DFT results

We ran optB88-vdW//r²SCAN+rVV10 on tricarbonyl(cycloheptatriene)molybdenum adsorbed on a full inhibitor layer of butanethiol (bound by BuSH → C4H9S* + ½ H2; 6.1 per nm²) on bare W(110) (1.48 nm² cell) (remark: not checked against measurements; its electronic state is in doubt) and found that its molecular adsorption energy (negative if bound) is -0.57 eV.